Calculated properties

CaNi4In (F-43m, cubic) / r2SCAN meta-GGA / E_f -0.17 eV/atom
rhombohedral BiAlO3 / r²SCAN+D4 / magnetic moment 0.00 Bohr magnetons per atom
Ho5Ir3 (P63/mcm, hexagonal), (0001) surface, another termination / r2SCAN meta-GGA / surface energy σ 1.14 J m-2
K2Tl10U3O15 (C2/m, monoclinic) / r2SCAN meta-GGA / ρ 8.62 g/cm3 / decomposition energy (negative if stable) 22 meV/atom / cohesive energy 4.64 eV/atom
YAuTl (F-43m) / r2SCAN meta-GGA / magnetic moment 0.00 Bohr magnetons per atom
Er2TeS2 (Immm) / HSE06 hybrid DFT (remark: 4f levels left out) / computed smallest valence-to-conduction band separation at the same k-point 2.84 eV
PbFCl-type CaClF / r2SCAN meta-GGA / E_f -3.52 eV/atom
BAs (R3m, rhombohedral), H(i) defect / r²SCAN, against HSE06's band edges / donor ionisation energy (EC − ED) 1.36 eV / acceptor level of interstitial hydrogen above the valence-band maximum 0.49 eV / depth of the deepest CTL from the closest band edge 0.49 eV
orthorhombic GeS / r²SCAN+rVV10 / E_f -0.28 eV/atom [observed: formation enthalpy = -69 kJ/mol (298 K)]
Cu2RhIrO4 (R-3m, rhombohedral) / HSE06 hybrid DFT / computed Eg 2.13 eV
NiPd2As2 (Ibam) / r2SCAN meta-GGA / E_f -0.38 eV/atom
Li3SbS4 (P-43m, cubic) / HSE06 hybrid DFT / computed smallest valence-to-conduction band separation at the same k-point 3.85 eV
tetragonal CsPb2Cl5 / DD-RSH-CAM with spin-orbit coupling / computed Eg^dir − Eg (DD-RSH-CAM) 0.20 eV
GaInP2/Ge with a cation-terminated interface at +1% strain / our DFT code (r²SCAN) (remark: positive if it keeps its carrier in the second material) / valence band offset 0.891 eV / ΔEc 0.306 eV
three-coordinate oxygen vacancy neighboring strontium in HfO2 at a relative chemical potential Δμ(O) of −2 eV / VASP (PBEsol, Makov-Payne) / effective correlation energy U_eff 0.812 eV / BE 1.79 eV
TlCuSb2Se4 (R3m, rhombohedral) / HSE06 hybrid DFT / computed Eg 0.61 eV
FeAl6 (Cmcm) / r2SCAN meta-GGA / E_f -0.13 eV/atom
surface of NC–Si–O–Si–OH dimers strained by −1% / r²SCAN ΔSCF with a full core hole / N 1s BE shift -0.88 eV / ΔBE(Si 2p, left atom) 1.56 eV / shift in 2p binding energy of the Si atom on the right 1.37 eV
TiPt3 (I4/mmm) / DFT (PBE) / ρ 17.07 g/cm3 / decomposition energy (negative if stable) 13 meV/atom / cohesive energy 6.32 eV/atom / electronic density of states at the Fermi level N(EF) 0.46 per eV per atom
Tl2Zn3S4 (P-4m2) / r2SCAN meta-GGA / mean atomic volume 22.7 A^3/atom
K7NaSc8Cl16F16 (Fmm2) / HSE06 hybrid DFT / computed Eg 6.00 eV
F on Si(111) at +2% strain / our DFT code (LDA) / grafting energy E_graft -0.854 eV per site / IE 6.51 eV
LiAlSnSe4 (I-4, tetragonal), (100) surface / r²SCAN+rVV10 / ionization potential 6.15 eV
TmNi4Zn (F-43m, cubic) / r2SCAN meta-GGA / mean atomic volume 13.0 A^3/atom
SrSnS3 (Pnma, orthorhombic) / r²SCAN+rVV10 / ρ 4.45 g/cm3 / decomposition energy (negative if stable) -23 meV/atom / cohesive energy 4.27 eV/atom
Ba3AgSbO6 (R-3c, rhombohedral) / r2SCAN meta-GGA / magnetic moment 0.00 Bohr magnetons per atom
YRhPb (P-62m, hexagonal), (10-10) surface / DFT (PBE) / surface energy σ 1.07 J m-2
NdRuSi (P4/nmm, tetragonal) / r2SCAN meta-GGA / ρ 7.36 g/cm3 / decomposition energy (negative if stable) -33 meV/atom / electronic density of states at the Fermi level N(EF) 0.68 per eV per atom
Rb2MgCl4 (I4/mmm, tetragonal) / r2SCAN meta-GGA / ρ 2.77 g/cm3 / decomposition energy (negative if stable) -5 meV/atom / cohesive energy 3.45 eV/atom
SrAg2Si2 (I4/mmm), (101) surface / DFT (PBE) / surface energy σ 0.88 J m-2
O3-NaCoO2 (R-3m, rhombohedral) / r2SCAN meta-GGA / computed Eg 1.77 eV
Zn-doped GaAs (2×10¹³ cm⁻³) under +0.55% strain / effective-mass theory with HSE06 parameters and dopant level (remark: the next with an even envelope) / next-level splitting 16.5 meV